DFT results

formula, space group, system, theory, remark, result
Y3Sc2GaN6, P3m1, "neutral Y vacancy (site 3 of 3), 36-atom cell", LDA, "doubtful: the moment doesn't fit the electron count, so bands are partly filled on this k-mesh", total magnetic moment per cell 1.7 Bohr magnetons; largest on-site spin moment 0.297 Bohr magnetons
alpha-cristobalite silica, -, "neutral V_Si, 24-atom simulation cell", LDA, -, total magnetic moment per cell 4 Bohr magnetons; largest on-site spin moment 0.944 Bohr magnetons
zinc-blende gallium nitride, -, "neutral V_Ga, 32-atom simulation cell", PBEsol, -, total magnetic moment per cell 3 Bohr magnetons; largest on-site spin moment 0.228 Bohr magnetons
ZnCd2S2Se, P3m1, "In_Zn, 1 out of 4", PBE, doubtful, total magnetic moment per cell 0.108 Bohr magnetons; largest on-site spin moment 0.029 Bohr magnetons
TaK3O8, I-42m, "neutral V_K (4-fold site), 24-atom simulation cell", r2SCAN, -, total magnetic moment per cell 1 Bohr magnetons; largest on-site spin moment 0.092 Bohr magnetons
ordered Ge1.5Si1.5N4, C2, "Sb_Ge (site 1 of 2), 1 out of 6", PBE, "doubtful: the k-mesh, or the interpolation on it, may be too coarse", total magnetic moment per cell 0.925 Bohr magnetons
ordered Sn0.6Ge0.4, Cm, "neutral V_Sn (site 2 of 6), 30-atom simulation cell", PBEsol, doubtful, total magnetic moment per cell 0.162 Bohr magnetons; largest on-site spin moment 0.021 Bohr magnetons
VNb4S8, P6_3/mmc, "neutral Vac_Nb (site 2 of 2), 26-atom simulation cell", PBEsol, -, total magnetic moment per cell 2.619 Bohr magnetons; largest on-site spin moment 1.221 Bohr magnetons
MnKCsH6, F-43m, "neutral V_K, 36-atom simulation cell", PBEsol, -, total magnetic moment per cell 11 Bohr magnetons; largest on-site spin moment 2.624 Bohr magnetons
LiPbOI, C2/m, "neutral I interstitial, 24-atom cell", LAK, -, total magnetic moment per cell 1 Bohr magnetons; largest on-site spin moment 0.300 Bohr magnetons
VGaC2, R3m, "W_V, 1 out of 7", PBEsol, doubtful, total magnetic moment per cell 0.250 Bohr magnetons; largest on-site spin moment 0.034 Bohr magnetons
nickel orthotellurate, R3, "Al_Ni (site 3 of 3), 1 out of 12", PBEsol, "doubtful: the moment doesn't fit the electron count, so bands are partly filled on this k-mesh", total magnetic moment per cell 5.464 Bohr magnetons; largest on-site spin moment 1.425 Bohr magnetons
ordered Hg0.5Zn0.5Se0.5Te0.5, P3m1, "neutral Hg_i, 36-atom simulation cell", HSEsol, doubtful, total magnetic moment per cell 0.000 Bohr magnetons
BiK3O3, P2_13, "Cd_Bi, 1 out of 4", mBJ, -, total magnetic moment per cell 1 Bohr magnetons; largest on-site spin moment 0.352 Bohr magnetons
sinoite (disilicon dinitride oxide), -, "S_N, 1 out of 12", mBJ, -, total magnetic moment per cell 1 Bohr magnetons; largest on-site spin moment 0.282 Bohr magnetons
2H-tungsten diselenide, -, "Ta_W, +0.8% equibiaxial strain parallel to (0001), Ta doping level 25%", LDA, doubtful, total magnetic moment per cell 0.221 Bohr magnetons; largest on-site spin moment 0.102 Bohr magnetons
Nb2YLaO8, C2, "Sn_Nb (site 2 of 2), 1 out of 4", PBE, -, total magnetic moment per cell 1 Bohr magnetons; largest on-site spin moment 0.266 Bohr magnetons
chromium trioxide, Ama2, "Ta_Cr, 12.5% Ta-doped", PBE+D3(BJ), -, total magnetic moment per cell 1.001 Bohr magnetons; largest on-site spin moment 0.481 Bohr magnetons
ordered Ge0.5Si0.5O2, P2_1, "F_O (site 1 of 4), 1 out of 16", PBEsol, -, total magnetic moment per cell 1 Bohr magnetons; largest on-site spin moment 0.219 Bohr magnetons
SnGeO4, Pnc2, "neutral Ge vacancy, 24-atom cell", PBEsol, -, total magnetic moment per cell 4 Bohr magnetons; largest on-site spin moment 0.468 Bohr magnetons
K2AgAs, Cmcm, "Sn substituting for As, 12.5% Sn", r2SCAN, -, total magnetic moment per cell 1 Bohr magnetons; largest on-site spin moment 0.254 Bohr magnetons
gallium arsenide, I-4m2, "neutral V_Ga, -2% biaxial strain in the (001) plane, 32-atom supercell", PBE, doubtful, total magnetic moment per cell 0.477 Bohr magnetons; largest on-site spin moment 0.030 Bohr magnetons
B2Al3P4As, R3m, "neutral V_P (site 3 of 4), 40-atom simulation cell", LDA, "doubtful: the moment doesn't fit the electron count, so bands are partly filled on this k-mesh", total magnetic moment per cell 0.778 Bohr magnetons; largest on-site spin moment 0.388 Bohr magnetons
scheelite-type ZnCaF4, -, "neutral V_F, 24-atom simulation cell", PBEsol, -, total magnetic moment per cell 1 Bohr magnetons; largest on-site spin moment 0.267 Bohr magnetons